When P at the Ir(111)/TiN(111) coincidence interface with Ti-terminated TiN (lowest-energy site, one solute atom per 1.02 nm², 16:13 surface unit cell match, twist angle 13.9°, TiN strain 0.8% and 0.8%) is calculated with r2SCAN (remark: an idealized interface, with no sites tried inside the TiN), the distance from the P solute to the nearest Ir atom is 2.35 Å, the distance from the P solute to the nearest Ti atom is 2.42 Å, the q_Bader of the P solute is -0.11 e and the site volume of the P solute from Voronoi tessellation is 13.3 Å3.
We ran r2SCAN on P-doped Σ7 (321)[1̄11] symmetric tilt grain boundary in fcc Ir (preferred segregation site, areal solute density 1/0.83 nm⁻²) and found that its distance from the P solute to the nearest Ir atom is 2.33 Å, its q_Bader of the P solute is 0.24 e and its site volume of the P solute from Voronoi tessellation is 15.2 Å3.
When phosphorus atom replacing iridium at the Σ3 [11̄0](112) symmetric tilt grain boundary in IrAl of CsCl type (preferred segregation site, areal solute density 1/0.88 nm⁻²) is calculated with r2SCAN, the distance from the P solute to the nearest Ir atom is 2.31 Å, the distance from the P solute to the nearest Al atom is 2.58 Å, the q_Bader of the P solute is -1.08 e and the site volume of the P solute from Voronoi tessellation is 14.2 Å3.